* CrGaNiO4 [P4122, No. 91]: r²SCAN+U shear modulus 90 GPa, Young's modulus 236 GPa
* Be2TaB2 [I4/mmm, No. 139]: the Boltzmann equation for a metal (on r²SCAN's electron-phonon coupling, with PBEsol's spin-orbit correction) mean free path of electrons at 300 K in r2SCAN, with any correction for spin-orbit coupling 7.9 nm, phonon-limited resistivity at 300 K in r2SCAN, with any correction for spin-orbit coupling 10.65 μΩ cm, resistivity at 300 K of a square wire 8 nm wide in r2SCAN, with any correction for spin-orbit coupling 19.5 μΩ cm, Drude lifetime of the electrons at 300 K in r2SCAN, with any correction for spin-orbit coupling 9.0 fs, ratio of the highest to the lowest resistivity by direction 1.11, phonon-limited resistivity at 300 K along the best direction 9.92 μΩ cm